DFT results

Compound; Symmetry; Case; Functional; Remark; Result; experimental value
NbNiCuAl intermetallic; P6_3mc, No. 186; on the lattice of ZrNiCuAl; GGA-PBEsol; -; mean density of states in a window of roughly ±0.2 eV centred on E_F 0.591 states/eV per atom; -
Mg5Ga; R32; -; LAK; -; mean density of states in a window of roughly ±0.2 eV centred on E_F 0.370 states/eV per atom; -
PbGe; Cm; -; v2-sregTM; -; mean density of states in a window of roughly ±0.2 eV centred on E_F 0.300 states/eV per atom; -
Fr2WOCl5; I4mm, No. 107; -; GGA-PBEsol; doubtful: the average over energy may be far from the value at the Fermi level itself, and can even change the other way; mean density of states in a window of roughly ±0.2 eV centred on E_F 0.483 states/eV per atom; -
hafnium zirconium vanadium germanide HfZrV2Ge2; I4mm, No. 107; -; MS0; -; mean density of states in a window of roughly ±0.2 eV centred on E_F 0.493 states/eV per atom; -
tau-MnAl; P4/mmm, No. 123; +0.5% uniaxial strain along [100]; HISS; -; "mean density of states in a window of roughly ±0.2 eV centred on E_F 0.312 states/eV per atom; degree of spin polarisation around E_F -7.29 %; largest local spin magnetic moment μ_spin 4.346 μB"; unstrained MnAl (τ, P4/mmm): ordered moment = 1.94 μB (for Mn)
TiMo4 intermetallic; R-3m, No. 166; -; r²SCAN; -; mean density of states in a window of roughly ±0.2 eV centred on E_F 0.492 states/eV per atom; -
molybdenum arsenide MoAs; P-6m2, No. 187; -2% uniaxial strain along [0001]; optB86b-vdW; -; "mean density of states in a window of roughly ±0.2 eV centred on E_F 0.500 states/eV per atom; average electron speed at the Fermi level 5.019 10⁵ m/s; polarization-averaged intraband plasma energy 4.820 eV; Drude ħω_p (ab-plane component) 4.603 eV; c-axis unscreened plasma energy 5.226 eV; orientation-averaged ρλ product 12.27 10⁻¹⁶ Ω m²"; -
BaSi2; I41/amd; -; GGA-PBEsol; -; "mean density of states in a window of roughly ±0.2 eV centred on E_F 0.308 states/eV per atom; orientation-averaged ρλ product 29.53 10⁻¹⁶ Ω m²; in-plane ρλ product 25.99 10⁻¹⁶ Ω m²; ρ_0 × λ (∥ c) 40.59 10⁻¹⁶ Ω m²"; -
molybdenum nitride MoN; P6_3/mmc, No. 194; at 6 GPa; mBEEF; -; mean density of states in a window of roughly ±0.2 eV centred on E_F 0.341 states/eV per atom; -
PtIr; Pmmn; -; HSEsol; -; "mean density of states in a window of roughly ±0.2 eV centred on E_F 0.712 states/eV per atom; average electron speed at the Fermi level 6.088 10⁵ m/s"; -
Ta2Ru3Al intermetallic; P4/mmm, No. 123; -; r²SCAN; -; "mean density of states in a window of roughly ±0.2 eV centred on E_F 0.767 states/eV per atom; polarization-averaged intraband plasma energy 3.932 eV; Drude ħω_p (ab-plane component) 4.705 eV; c-axis unscreened plasma energy 1.451 eV; orientation-averaged ρλ product 12.35 10⁻¹⁶ Ω m²; in-plane ρλ product 8.849 10⁻¹⁶ Ω m²"; -
NbCoNiAl intermetallic; F-43m, No. 216; at 6 GPa; mBEEF; -; "mean density of states in a window of roughly ±0.2 eV centred on E_F 0.632 states/eV per atom; average electron speed at the Fermi level 3.117 10⁵ m/s; degree of spin polarisation around E_F -50.84 %; largest local spin magnetic moment μ_spin 1.416 μB"; -
InAl3N2Sb2; R3m, No. 160; -; r²SCAN+rVV10; -; mean density of states in a window of roughly ±0.2 eV centred on E_F 0.156 states/eV per atom; -
Ti2Nb3N5; P-6m2; -; LDA (VWN); -; "mean density of states in a window of roughly ±0.2 eV centred on E_F 0.512 states/eV per atom; largest local spin magnetic moment μ_spin 0.000 μB"; -
Mo4ZnC2P; P-6m2, No. 187; on the lattice of Nb4ZnC2P; r²SCAN+SOC; -; mean density of states in a window of roughly ±0.2 eV centred on E_F 0.497 states/eV per atom; -